Q: What does r2SCAN+SOC give for neutral Mg on the Y site in monoclinic MgLa2Y in No. 12 (32-atom cell)?
A: The DOS within ~0.4 eV of EF is 1.181 states/eV per atom.

Q: What does GGA-PBEsol give for Cu substituting for Si in Ba3Ga4Si2 in C2/m (1 in 6)?
A: The DOS within ~0.4 eV of EF is 0.571 states/eV per atom.

Q: What does r²SCAN give for Hf-site Y in trigonal HfTa3C2 in No. 164 (1 in 6)?
A: The DOS within ~0.4 eV of EF is 0.495 states/eV per atom.

Q: What does r2SCAN+SOC give for a neutral Ir vacancy in TaIrRh in P63/mmc (36-atom cell)?
A: The DOS within ~0.4 eV of EF is 0.544 states/eV per atom.

Task: estimate the GGA-PBEsol result for B-site P in monoclinic Ni3Zn2B in No. 12 (1 in 6).
Answer: DOS within ~0.4 eV of EF 0.412 states/eV per atom

Q: What does GGA-PBEsol give for orthorhombic Sr5Pd2Ag in No. 69 (remark: doubtful: it relaxed to a cell whose proportions differ from the given one's by over 8%)?
A: The DOS within ~0.4 eV of EF is 0.608 states/eV per atom.

Task: estimate the r²SCAN result for neutral Pd on the Mo site in orthorhombic MoPd5 in No. 65 (36-atom cell).
Answer: DOS within ~0.4 eV of EF 0.891 states/eV per atom

Q: What does HSE give for Sn substituting for In in Ni3In in P63/mmc (1 in 6)?
A: The DOS within ~0.4 eV of EF is 0.323 states/eV per atom, the spin polarization around the Fermi energy is -25.41 %, the total magnetization of the cell is 11.35 μB and the largest on-site spin moment is 0.728 μB.